Simulation summary

formula & system & theory & remark & result \\
\hline
(101) face of alpha-cristobalite SiO2 carrying 4.9 hydroxyls per square nanometre as single silanols & C atom (in C3H8O2V; bonded to H, O and 2 C) of the adsorbed product of the step O-VO(OiPr)2* → O-VHO(OiPr)* + Me2C=O (earlier: VO(OiPr)3 binds at O-H and loses OiPr as iPrOH), adsorbed at an areal density of 0.61/nm² & r2SCAN ΔSCF on r2SCAN+rVV10 geometries & not checked against measurements; the product may have lower forms & core-level C 1s binding-energy shift (relative to C bonded to H, O and 2 C in gaseous VO(OiPr)3) 0.23 eV; initial-state part of the C 1s shift (relative to C bonded to H, O and 2 C in gaseous VO(OiPr)3) 0.71 eV; final-state (screening) part of the C 1s shift (relative to C bonded to H, O and 2 C in gaseous VO(OiPr)3) -0.48 eV \\
hydroxylated monoclinic HfO2(-111) surface (2.3 terminal OH/nm², 2.3 bridging OH/nm²) & C atom (bonded to 3 H and Hf, and to Hf of the surface) of intact adsorbed HfCp2Me2, adsorbed at an areal density of 0.76/nm² & HSE06 ΔSCF on r2SCAN+rVV10 geometries & not checked against measurements & core-level C 1s binding-energy shift (relative to C bonded to 3 H and Hf in gaseous HfCp2Me2) 0.18 eV \\